Simulation summary

Crystal; Symmetry; System; Functional; Remark; Result
tetragonal ZrTi5N6; P4/mmm; neutral nitrogen interstitial (N_i), 48-atom cell, from the pure elements; PET-OMAD-S (machine-learned potential); -; energy of formation 3.2 eV
tetragonal Cs4CrTe4; I-42m; (110) surface, 10.6 Å film; r²SCAN; -; ionization energy 3.8 eV
rhombohedral Ba2Mg3Al; R-3m; neutral barium-on-magnesium antisite defect (Ba_Mg), 24-atom cell; SCAN+rVV10; -; DOS within ~0.4 eV of EF 0.753 states/eV per atom
tetragonal YIrSi3; I4mm; (100) surface, 8.3 Å film; LDA; -; theoretical bandgap energy 0.0 eV
orthorhombic AlCoNiCu; Pmmm; -; HSE06; doubtful; average volume per atom 12 Å³ per atom
ordered Hf0.5Zr0.25Ti0.25Te2; -; two-dimensional (2D) nanosheet; LDA; -; DOS within ~0.4 eV of EF 0.384 states/eV per atom
orthorhombic Mg2CdAg3Cu2; C222; -; PBEsol; -; average volume per atom 16 Å³ per atom
beta-B3Si; -; neutral missing silicon atom (v_Si) (site 2 of 2), 32-atom cell, B-rich; r²SCAN; -; energy of formation 2.9 eV